First-principles data

compound  space group  theory  average volume per atom [Å^3/atom]
Ca2RbCl5  Immm  r2SCAN  27.2
Zn2Mg5O7  I4/mmm  rigid-ion Morse (force field)  9.4